When the model's 3 Si atoms bonded to three Si and one O in the Si in a stack of SiO2 on Si(001) under 1.5% biaxial tension is calculated with PBEsol on HSE06 geometries (remark: atoms' shifts narrowly missed their lab check; one small model of the interface; the frozen core made Si's shifts 12% too large in test molecules), the mean initial-state ΔBE(Si 2p) relative to the Si interior average is 0.34 eV, the initial-state Si 2p XPS shift (minimum, referenced to the average peak position inside the Si) is 0.07 eV and the maximum initial-state contribution to the Si 2p binding-energy shift relative to the average line in the Si interior is 0.63 eV.
We ran RPBE on rescaled r2SCAN geometries on a suspended (110)-oriented film, 1.91 nm in thickness, of AlIr in Pm-3m (number of atomic layers: 9, T: 300 K, transport axis: [001]) (remark: not checked against measurements) and found that its ballistic conductance normalised to width is 11.9 G₀/nm, its specific ballistic conductance Gb/A is 0.478 ×10¹⁵ S/m², its specific ballistic conductance (G/A) divided by its bulk value is 1.39 and its (σ/τ)/(σ/τ)_bulk at equal constant τ is 1.16.
When Al substituting for Ni in amorphous Ni55W45 (average over sites) is calculated with RPBE on r2SCAN geometries (remark: the same calculation in r2SCAN missed its lab check; a learned potential made the glass; only 1 site gave a value; sites were chosen for an easy hop of the host's atom), the vacancy-hop activation energy relative to Ni self-diffusion (migration barrier difference minus binding energy) is -0.36 eV.
We ran RPBE//rev-vdW-DF2 on the surface reaction *HCl → *Cl + *H on the Mo(110) surface already carrying 5.3 chlorine atoms per nm² (slab area 1.12 × 10⁻¹⁴ cm² per cell) (remark: an adsorbed state may be short-lived; the saddle is mainly another motion than the bond's breaking; the reactant is unbound in this method, so this means little) and found that its barrier height from the adsorbed reactant to the transition state is 0.21 eV.
We ran r2SCAN on PBEsol geometries on randomly distributed substitutional N on C sites in CTi in Fm-3m (12% of C sites, equivalent to 5.8 per 100 total lattice sites) and found that its approx. Ti share of PDOS(EF) is 74 %, its approx. C share of PDOS(EF) is 24 % and its approx. N share of PDOS(EF) is 3 %.
When a Zn atom (bonded to 4 O; 3.50 Å from the defect) at interstitial H (charge -1; as H on metal; nearest metals Zn at 1.6 Å, Zn at 1.7 Å, Zn at 2.7 Å, Zn at 3.0 Å and Zn at 3.0 Å) in a-InGaZnO (In:Ga:Zn = 1:3:6) is calculated with HSE06 on r2SCAN geometries (remark: such values missed their lab check; a learned potential made the glass; usually not the lowest form at this charge), the ⁶⁷Zn NMR quadrupolar coupling parameter C_Q is 37.8 MHz.
When NO on clean Ti(0001) (undissociated, 0.84 molecules/nm²) is calculated with rev-vdW-DF2 (remark: the same calculation in r2SCAN+rVV10 missed its lab check; the program warned about an electronic state; at best metastable, as a reacted form is lower in r2SCAN+rVV10), the electronic adsorption energy ΔE_ads, exothermic negative is -5.90 eV.
When CaCu5-type SrCu5 in P6/mmm (r2SCAN structure) is calculated with HSE06, the G/A (ballistic) across (0001) is 0.870 ×10¹⁵ S/m², the G/A (ballistic) across (10-10) is 0.557 ×10¹⁵ S/m², the G/A (ballistic) across (11-20) is 0.579 ×10¹⁵ S/m² and the G/A (ballistic) across (10-11) is 0.791 ×10¹⁵ S/m².
When substitutional Co on the Rh site in AlRh in Pm-3m is calculated with PBEsol (remark: not checked against measurements; it's magnetic in only some functionals), the ΔEf relative to the most stable Co site (Rh-rich limit set by E_f = 0 for a native defect) is 0.83 eV, the ΔEf relative to the most stable Co site (Al-rich limit set by E_f = 0 for a native defect) is 0.00 eV and the defect formation energy relative to the lowest-energy Co site, with chemical potentials halfway between their extremes is 0.00 eV.
We ran harmonic transition-state theory on r2SCAN+rVV10//rev-vdW-DF2 on the reaction Ir(EtCp)* + O* → Ir* + cyclo[C(CH2CH3)(O)CHCHCHCH]* on Ir(211) (remark: the same calculation in rev-vdW-DF2 missed its lab check on barriers; the saddle is only one stage's, and another may be higher; DFT didn't follow the whole path) and found that its log₁₀(k1/s⁻¹), forward step, per site with θ = 1 for each adsorbed reactant, T = 200 °C is -19.4, its log₁₀(k1/s⁻¹), forward step, per site with θ = 1 for each adsorbed reactant, T = 300 °C is -13.9, its log₁₀(k1/s⁻¹), forward step, per site with θ = 1 for each adsorbed reactant, T = 400 °C is -10.1 and its log10 of the reverse reaction rate per site in s⁻¹ at unit coverages and 300 °C is -3.7.
We ran rev-vdW-DF2 on the conversion of adsorbed RuF5 and adsorbed silicon into adsorbed RuF4 and adsorbed SiF on Ru(0001) (remark: this method puts whole depositions too far uphill) and found that its ΔE_rxn (species adsorbed separately) is -1.61 eV.
When Si-substituted anatase TiO2 (1 Si on Ti sites per 8 formula units) (stress-free, space group P-42m, the ideal anatase cell's axes a ≤ b, single domain at 0 K and fixed strain) is calculated with PBEsol (remark: the same calculation in r2SCAN+rVV10 missed its lab check), the differential permittivity along b averaged over fields from −1 to +1 MV/cm is 45.5, the electric-field-induced polarisation in the b direction under 1 MV/cm is 3.94 μC/cm2 and the energy stored per unit volume in a 1 MV/cm field parallel to b is 1.96 J/cm³.
When a Ga atom (bonded to 5 O; to 4 O without the defect; 3.79 Å from the defect) at an O vacancy holding one H (charge -1; as H on metal; the missing O was bonded to 1 In and 2 Ga; nearest metals In at 1.5 Å, Ga at 1.7 Å, Ga at 2.7 Å, Ga at 3.5 Å and In at 3.7 Å) in amorphous indium gallium oxide with an atomic In:Ga ratio of 1:1 is calculated with r2SCAN (remark: not checked against measurements; a learned potential made the glass; metals trap two of the electrons, and in HSE06 such forms are almost never as stable as charge +1; without the cell's charged background, about 0.2 eV higher per unit of positive charge; with the core hole its sign may differ), the ΔEB(Ga 1s, initial state) with respect to the pristine-film Ga average is -0.17 eV and the initial-state Ga 1s core-level binding energy shift relative to the same atom in the defect-free structure is -0.18 eV.
We ran rev-vdW-DF2 on BOCH(CH2N(CH3)2)(CH3)(ads) on Ni(111) and found that its d_min(B–Ni), adsorbate B to surface Ni is 1.96 angstrom, its d_min(N–Ni), adsorbate N to surface Ni is 2.19 angstrom, its length of the B–O bond in the adsorbed state is 1.35 angstrom, its length of the O–C bond in the adsorbed state is 1.46 angstrom, its max. C-C bond length (adsorbate) is 1.54 angstrom and its longest intra-adsorbate C-N bond length is 1.49 angstrom.
When (110)-twinned MnP-type NiSi with Ni replaced by Cu at the twin boundary (segregant areal density 2.94 nm^-2) is calculated with r2SCAN, the minimum Cu–Si separation is 2.36 angstrom, the minimum Cu–Ni separation is 2.63 angstrom, the QTAIM (Bader) atomic charge of the Cu solute is -0.12 e and the Δδn (normal expansion, relative to clean GB) is 0.06 angstrom.
When SiBrI2/C54-TiSi2(131) (Si/Ti-terminated, axis convention a < b < c) is calculated with rev-vdW-DF2 (remark: this method missed its lab check; some starts fell apart, so it may be short-lived), the ΔE_form (ref. HBr(g), SiH4(g), HI(g), H2(g)) is -4.88 eV.